Calculated properties

rev-vdW-DF2+U run on Cu2ZnZrSSe3 in P1, No. 1 finished: calculated smallest direct gap = 1.497 eV
TASK run on B6NP5 in Pmm2, No. 25 finished: calculated band gap Eg = 1.18 eV
DFT (PBEsol) run on rock-salt InP, biaxially strained by -1.5% in the (001) plane, cell otherwise fixed finished: density of electronic states g(E) within roughly 0.2 eV on either side of the Fermi level = 0.503 states/eV per atom, mean Fermi velocity ⟨vF⟩ = 7.661 10⁵ m/s, elastic strain energy = 6.433 meV per atom, mean in-plane stress (negative in compression) = -3.424 GPa
DFT (PBEsol) run on Lu2C in R-3m, No. 166 finished: bulk modulus B0 = 74 GPa